Si(100)-(2×1), with one H on each dimer atom, reaction Si-H* + AlMe2(OiPr) → Si-Me* + AlHMe(OiPr) (ligand's swap with surface hydrogen), 1.18 nm² cell
functional: r2SCAN+rVV10
remark: not checked against measurements
reactant adsorption energy (negative if bound): -0.55 eV
reaction energy after byproduct desorption, relative to the separated reactants: 0.02 eV
E(adsorbed products before desorption) − E(separated reactants): -0.34 eV
energy cost of releasing the product molecule from the surface into the gas phase: 0.36 eV

Ge(100)-(2×1) slab fully Cl-capped at the dimers, one Cl per dimer atom, etch step (*Ge)2(*GeCl)GeCl + Cl2(g) → (*Ge)2GeCl2 + *GeCl2 (Cl2 breaking the Ge-Ge dimer bond), 1.28 nm^2 surface supercell
functional: rev-vdW-DF2//r2SCAN+rVV10
remark: not checked against measurements
adsorption energy before reaction (negative if bound): -0.16 eV
product energy with respect to the separated reactants: -1.52 eV

GaN(0001) with adsorbed H, reaction InCH3(g) + H* → InH(CH3)* (insertion in a surface bond) at a surface Ga atom, 3/4 ML H, 1.05 nm² supercell
functional: rev-vdW-DF2//r2SCAN+rVV10
remark: not checked against measurements
adsorption energy before reaction (negative if bound): -1.98 eV

α-cristobalite SiO2(101) with 4.9 single silanols per nm², reaction O-H* + AlMe2Cl → O-AlMeCl* + CH4 (first ligand exchange), 1.63 nm² cell
functional: HSE06-D3(BJ)//r2SCAN+rVV10
remark: not checked against measurements
adsorption energy before reaction (negative if bound): -1.49 eV
net reaction energy including product desorption, from separated reactants to separated products: -2.77 eV
energy of reaction from isolated reactants to adsorbed products, before any product desorbs: -2.95 eV
E_des (product): 0.18 eV

β-Si3N4(0001) passivated by 6.0 NH2 and 6.0 NH per nm², etch step (*N)2(*NH)Si(NH2) + HF(g) → (*N)(*NH)SiF(NH2) + *NH (HF breaking the Si-N back bond (to *N), with a neighbouring group of the surface as the proton's relay), 1.50 nm^2 surface supercell
functional: HSE06-D3(BJ)//r2SCAN+rVV10
remark: not checked against measurements
adsorption energy before reaction (negative if bound): -0.71 eV

fluorine-terminated m-HfO2(-111) with a F surface density of 18.3 nm⁻², ligand transfer F* + NbCl5 → Cl* + NbFCl4, which hands Cl to a top Hf atom (originally bonded to 5 F and 3 O), 1.31 nm^2 surface supercell
functional: ωB97M-V//r2SCAN+rVV10
remark: not checked against measurements; the starting site has a lower form; the surface is metastable, as it has a lower form
adsorption energy before reaction (negative if bound): -0.99 eV
energy of reaction from the isolated reactants to the adsorbed products, without desorption: -1.02 eV
reaction energy from the separated reactants to the separated products, in the surface's lowest form found: 0.10 eV

unpassivated, adsorbate-free Si(001) surface, 2×1, reaction SiH3CH3(g) → SiH2CH3* + H* (dissociative adsorption) at the two atoms of one dimer (bare Ge and bare Ge), periodic surface cell, 2.36 nm²
functional: r2SCAN+rVV10
remark: not checked against measurements
adsorption energy before reaction (negative if bound): -0.53 eV
E_rxn (product vs. separated reactants): -1.72 eV

pristine W(110) surface, reaction SiMe3(NMe2) → SiMe3* + NMe2* (dissociative adsorption), periodic surface cell, 1.13 nm²
functional: RPBE//r2SCAN+rVV10
remark: not checked against measurements
adsorption energy before reaction (negative if bound): 0.54 eV
E_rxn (product vs. separated reactants): -0.32 eV

clean Si0.25Ge0.75(001)-(2×1) strained to Si (−3.0%), reaction SiH3CH3(g) → SiH2CH3* + H* (dissociative adsorption) at the two atoms of one dimer (bare Si and bare Si), periodic surface cell, 2.36 nm²
functional: HSE06-D3(BJ)//r2SCAN+rVV10
remark: not checked against measurements; one random arrangement of the alloy
adsorption energy before reaction (negative if bound): -0.63 eV
E_rxn (product vs. separated reactants): -2.33 eV

otherwise H-covered (000-1) surface of 4H-SiC, reaction H(g) + CH3* → CH2* + H2(g) (abstraction by a radical) at a surface C atom, with an H-terminated C neighbour, 0.98 nm² supercell
functional: RPBE//r2SCAN+rVV10
remark: not checked against measurements
adsorption energy before reaction (negative if bound): 0.08 eV
net reaction energy including product desorption, from separated reactants to separated products: -0.47 eV
energy of reaction from isolated reactants to adsorbed products, before any product desorbs: -0.46 eV
E_des (product): -0.01 eV